Simulation summary

Cs3TaO4 [Pmmn] was studied in r2SCAN+rVV10, where its energy of formation equals -2.47 eV per atom. AgSc23Se24S24 [P1] was studied in r²SCAN, where its net moment equals 0.00 μB per atom. Within r²SCAN, a (001) slab of TaWTcC2N [Pmm2] is found to have a surface energy of 2.35 J/m². A neutral Al vacancy in MgAl28O42 [P3] (Al-rich) was studied in r²SCAN, where its defect formation energy equals 2.68 eV.